DFT results

We ran r²SCAN on Be4NaAs3 (P4/mmm) and found that its calculated band gap is 0.6 eV. We ran vdW-DF2 on B4N3P (Cm) and found that its calculated band gap is 1.6 eV. We ran DD-RSH-CAM+SOC on Ba2CN2Br2 (C2/m) (-0.5% biaxial strain in the (001) plane) and found that its calculated band gap is 6.4 eV. When IrTi (Cmmm) (+0.75% biaxial strain in the (001) plane) is calculated with optB86b-vdW, the calculated band gap is 0.0 eV. In the lab, unstrained IrTi (phase not stated) shows a band gap of 0 eV (a metal, no gap). When ZrCa6Se8 (Fm-3m) (-2.4% biaxial strain in the (111) plane) is calculated with r²SCAN, the calculated band gap is 1.9 eV. We ran HISS on Cu2Si (R-3m) and found that its calculated band gap is 0.0 eV. When ordered InSe0.5S0.5 (Cm) (-2% uniaxial strain along [010]) is calculated with r2SCAN+D4, the calculated band gap is 1.6 eV. When Li3Te (Pm-3m) is calculated with HSE, the calculated band gap is 0.0 eV. We ran rev-vdW-DF2 on silicon diselenide (I4/mcm) and found that its calculated band gap is 1.3 eV. In experiments on SiSe2 (phase not stated), the band gap is 2.4 eV. When ScSi2 (Cmcm) is calculated with MS0, the calculated band gap is 0.0 eV. When ordered Al0.5In1.5SSe2 (Cm) (on the lattice of AlGa3S2Se4) is calculated with HSE, the calculated band gap is 2.3 eV. When SnCuLiMgS4 (I-4) (+1% biaxial strain in the (001) plane) is calculated with r²SCAN, the calculated band gap is 1.3 eV. We ran HSE on ordered ZnS0.6Te0.4 (C2) (+3% uniaxial strain along [010]) and found that its calculated band gap is 2.4 eV. We ran HSE on trisodium vanadate (I-42m) and found that its calculated band gap is 5.6 eV. When Y2Cu2Sn (P2/m) is calculated with HSE, the calculated band gap is 0.0 eV. We ran HSE on AlIn5P6 (P3m1) and found that its calculated band gap is 1.7 eV. When HgCuAgSiSe4 (I-4) is calculated with HSE, the calculated band gap is 0.9 eV. We ran HSE on YNa2SbTe4 (P2/m) (on the lattice of Na2LaSbTe4) and found that its calculated band gap is 1.3 eV. When SnPt5Sb (P4/mmm) is calculated with WC, the calculated band gap is 0.0 eV. When CuRh2Ge (Fm-3m) is calculated with rev-vdW-DF2, the calculated band gap is 0.0 eV. We ran TPSS on Al5ScN6 (P3m1) and found that its calculated band gap is 3.1 eV. We ran HSE03+SOC on ordered V2CS0.5Se0.5 (P-6m2) and found that its calculated band gap is 0.0 eV. We ran HSE on InSbO2 (P63/mmc) and found that its calculated band gap is 0.0 eV. When ScCdGaAl (Pmmm) (on the lattice of ScZnGaAl) is calculated with HSE, the calculated band gap is 0.0 eV. When GeSi2 (P-3m1) (+0.5% biaxial strain in the (0001) plane) is calculated with GGA-PBEsol, the calculated band gap is 0.4 eV. We ran HSE03 on PdPt3Te4 (C2/m) and found that its calculated band gap is 0.0 eV. We ran HSE on Zn3BeSeTe2S (Pmm2) and found that its calculated band gap is 2.1 eV. We ran evGW0@r2SCAN on Bi2Ca2Sr2S (I4/mmm) (-1.5% uniaxial strain along [001]) and found that its calculated band gap is 1.4 eV. When HgKF (P4/nmm) is calculated with B3PW91, the calculated band gap is 2.3 eV. When Al6HfY (P-6m2) is calculated with DFT-LDA, the calculated band gap is 0.0 eV. We ran r²SCAN on AgRhTi (C2/c) and found that its calculated band gap is 0.0 eV. We ran HSE on Sn3AgSr (I4mm) and found that its calculated band gap is 0.0 eV.